Simulation summary

Calculations on monoclinic C2O3Sb (#12) with r2SCAN+D3(BJ) yield an enthalpy of formation of -0.9 eV per atom.
Calculations on monoclinic AsAuTe4 (#12) with r2SCAN+SOC yield an enthalpy of formation of 0.0 eV per atom.
With optB88-vdW, we obtain for triclinic Br2PdSe6 (#2) an enthalpy of formation of -0.2 eV per atom.
With r2SCAN, we obtain for LuNiAs (P63/mmc) an enthalpy of formation of -1.1 eV per atom.
With r2SCAN+rVV10, we obtain for tetragonal GaPd6Y (#123) (remark: doubtful: it includes the strain energy of another functional's geometry) an enthalpy of formation of -0.7 eV per atom.
With PBEsol, we obtain for rhombohedral Ag2CdCl6Ge (#146) an enthalpy of formation of -0.7 eV per atom.
With PET-OMat-S (machine-learned potential), we obtain for Ga4P2AsSb (P3m1) an enthalpy of formation of -0.3 eV per atom.
With HSE06, we obtain for tetragonal Au2Cl3Na (#139) (remark: doubtful: it relaxed to a cell whose proportions differ from the given one's by over 8%) an enthalpy of formation of -0.6 eV per atom.
Calculations on tetragonal Al2Cu3 (#139) with r2SCAN-L (remark: doubtful: it includes the strain energy of another functional's geometry) yield an enthalpy of formation of -0.2 eV per atom. When Al2Cu3 (phase not stated) is measured, the formation enthalpy is -26.2 kcal/mol (298 K).
With r2SCAN+rVV10, we obtain for monoclinic As4BaSn4Sr (#10) an enthalpy of formation of -0.7 eV per atom.
With HSE06, we obtain for cubic AsNa3Se4 (#217) an enthalpy of formation of -0.8 eV per atom.
Calculations on Cs2AgAuTiS4 (C222) with rSCAN yield an enthalpy of formation of -1.1 eV per atom.
Calculations on orthorhombic LaPdRhY (#38) with OFR2 (remark: doubtful: it includes the strain energy of another functional's geometry) yield an enthalpy of formation of -0.8 eV per atom.
With PET-OMAD-S (machine-learned potential), we obtain for triclinic Ga3Hf2N3Zr4 (#1) an enthalpy of formation of -1.3 eV per atom.
Calculations on monoclinic BiInS2 (#13) with optB86b-vdW (remark: doubtful: it includes the strain energy of another functional's geometry) yield an enthalpy of formation of -0.5 eV per atom.
Calculations on Na2InGaSe4 (I-42m) with r2SCAN yield an enthalpy of formation of -1.0 eV per atom.